Computed values

OH adlayer on the Co/Si-terminated CoSi2(110) surface, lateral cell area: 1.21 nm²; rev-vdW-DF2 (remark: the surface itself rearranges; may be far too high, as forms that rebuild the surface were set aside); Φ at 14.0 adsorbates per nm²: 3.70 eV; mean Bader charge per adsorbate at 14.0 per nm²: -0.77 e
layer of H adatoms on the (110) surface of W, lateral cell area: 1.14 nm²; rev-vdW-DF2; Φ at 0.9 adsorbates per nm²: 5.01 eV; mean Bader charge per adsorbate at 0.9 per nm²: -0.46 e; Φ at 2.6 adsorbates per nm²: 4.97 eV; mean Bader charge per adsorbate at 2.6 per nm²: -0.46 e; Φ at 5.3 adsorbates per nm²: 4.88 eV; mean Bader charge per adsorbate at 5.3 per nm²: -0.46 e
Ru (P63/mmc), free-standing 1.41 nm thick (10-10) film, 12 atomic layers, both faces Ru-terminated and cut 0.78 Å above the next layer; PBEsol on rescaled r2SCAN geometries (remark: this method missed its lab check on elements' work functions); work function: 4.90 eV
SiF overlayer on Rh(211), lateral cell area: 1.07 nm²; rev-vdW-DF2 (remark: the surface itself rearranges; at best metastable in rev-vdW-DF2; a forced packing, past saturation); Φ at 13.1 adsorbates per nm²: 6.54 eV; mean Bader charge per adsorbate at 13.1 per nm²: 0.67 e